First-principles data

[r2SCAN] Ga3FeLa3Ge2 [P-62m, no. 189]: D(E_F) = 0.24 per eV per atom
[r2SCAN+rVV10] GaLiCs2As2 [Ibam, no. 72]: abs(C_Q) for Li = 0.128 MHz, frequency of the uppermost Li NQR line = 0.065 MHz, V_zz(Ga) = -0.67 ×10²¹ V/m², gallium electric field gradient (EFG) asymmetry parameter = 0.60, abs(C_Q) for Ga = 2.75 MHz, frequency of the uppermost Ga NQR line = 1.46 MHz